With r2SCAN, we obtain for the (331) surface of Ru2FeSn (space group Fm-3m) a work function of 4.36 eV.
Calculations on BaLa2Cu2O7 (space group I4/mmm, No. 139) with r2SCAN yield a volume of 13.0 Å³/atom.
With r2SCAN, we obtain for CuIr2O6 (space group Cmmm, No. 65) a mean surface energy of the equilibrium shape of 1.05 J/m², a share of the equilibrium shape on its main form of face of 48 %, a flatness of the equilibrium shape of 1.97, an elongation of the equilibrium shape of 1.16, a sphericity of the equilibrium shape of 0.83 and a formation energy of a 5 nm particle of -0.711 eV per atom.
With PBEsol, we obtain for a (131)-oriented surface of Th2RhCu2 (space group Cmcm, No. 63) a work function of 3.52 eV.
Calculations on Zn4PSeSCl (space group Pmmn, No. 59) with HSE06 yield an energy of formation of -0.78 eV/atom.
With r2SCAN, we obtain for a (01-11)-oriented surface of Li3AcAs2 (space group P-3m1, No. 164) (remark: may be polar) a surface energy of 0.71 J/m2.
Calculations on a neutral B monovacancy in NdB3C3 (space group Pm-3n, No. 223) with r2SCAN (remark: 4f moments left out) yield a change of the net moment by a vacancy of 0.00 μB.
Calculations on Z-phase CrNbN with PBEsol yield a bulk modulus of 307 GPa.
With r2SCAN, we obtain for a neutral O vacancy in Dy2ScAlO6 (space group P21/c) (O-rich) a defect formation energy of 7.12 eV.
With HSE06, we obtain for Ba32Y15IrO48F16 (space group Cm, No. 8) a calculated band gap of 3.36 eV.
With r²SCAN+rVV10, we obtain for NH4In4I5 (space group P-4) an energy of formation of -0.48 eV/atom.
With r2SCAN, we obtain for Ni7Pd (space group Fm-3m, No. 225) a shear modulus of 94 GPa and a Young's modulus of 243 GPa.
Calculations on a (110)-oriented surface of K8FeSb7S16 (space group C2, No. 5) (slab: large) with the study of adsorption in HSE06+D4 (starting from r²SCAN+rVV10's structures) (remark: on one of two sides that nearly tie) yield an adsorption energy of H by HSE06+D4 of -0.31 eV.
Calculations on Li4Ca4Sb3As (space group Pmn2_1, No. 31) with r²SCAN+rVV10 yield an energy of formation of -1.13 eV/atom.
Calculations on Li6Ba8Mg2NF23 (space group Immm) with r2SCAN yield a density of 5.21 g/cm³, an energy above competing phases of 23 meV/atom and a cohesive energy of 5.01 eV/atom.
With r2SCAN, we obtain for the (10-1) surface of LiWO2 (space group P-1) a surface energy of 2.09 J/m2.
With HSE06, we obtain for NaLi2SF (space group P3m1, No. 156) a calculated least direct gap of 4.13 eV.
With r2SCAN, we obtain for V4C3N (space group R-3m, No. 166) an energy of formation of -0.67 eV/atom.
Calculations on NiPt3Zn4 (space group P2/m) with r2SCAN yield a shear modulus of 69 GPa and a Young's modulus of 184 GPa.
With r2SCAN, we obtain for a neutral O monovacancy in NaSr7Ge8O24 (space group Pm-3m, No. 221) a change of the net moment by a vacancy of 0.00 μB.
Calculations on K3DyMgHfO6 (space group P6322) with HSE06 (remark: 4f levels left out) yield a calculated band gap of 5.69 eV.
Calculations on 2H-BaMnO3 (space group P6_3/mmc, No. 194) with r²SCAN+U yield a shear modulus of 26 GPa and a Young's modulus of 72 GPa.
With r2SCAN, we obtain for the (01-11) surface of BaNb2O6 (space group P-3) a surface energy of 0.58 J/m2.
Calculations on a (11-24)-oriented surface of MgAlB4 (space group P6/mmm, No. 191) with r²SCAN+rVV10 yield a work function of 4.08 eV.